Task: estimate the HSE06 result for the point defect Cl$_\text{Br}$ in RbKPdBr$_4$ (Pmmm) (site fraction 1/16).
Answer: length of lattice vector a 4.479 Å, lattice constant b 7.478 Å, unit-cell edge length c 7.703 Å, mean shortest interatomic distance from the doping site 2.325 Å and per-atom volume change ΔV/V$_0$ -0.787 %

Task: estimate the r2SCAN result for the IrCoCuAl(110) surface (F$\bar{4}$3m) (thickness t = 6.2 Å).
Answer: surface energy σ 1.97 J m⁻²

Q: What does PBEsol give for Ta$_2$Mo (P4/nmm)?
A: The cell volume per atom is 16.8 Å3/atom.

Q: What does r2SCAN give for Zr substituting for U in UAs (Fm-3m) (1 in 16)?
A: The DOS near E$_F$ (about ±0.4 eV) is 1.228 states/eV per atom, the spin polarisation of the electronic states near the Fermi level is 74.04 %, the cell spin magnetic moment is 41.32 Bohr magnetons and the maximum spin magnetic moment on a single atom is 2.483 Bohr magnetons.

Q: What does SOGGA give for Cu$_7$Al$_6$ (R$\bar{3}$m) (remark: doubtful)?
A: The DOS near E$_F$ (about ±0.4 eV) is 0.308 states/eV per atom.

Task: estimate the r²SCAN+SOC result for LaPdAs (Cmcm) (remark: doubtful: the average over energy may be far from the value at the Fermi level itself, and can even change the other way).
Answer: DOS near E$_F$ (about ±0.4 eV) 0.419 states/eV per atom

Q: What does HISS give for the Fe$_5$Ga(110) surface (C2/m) (thickness t = 10.4 Å)?
A: The total magnetic moment per atom is 2.42 μB/atom.

Task: estimate the LDA result for VSe$_2$ (P$\bar{6}$m2).
Answer: DOS near E$_F$ (about ±0.4 eV) 0.619 states/eV per atom, spin polarisation of the electronic states near the Fermi level -15.96 % and maximum spin magnetic moment on a single atom 0.790 Bohr magnetons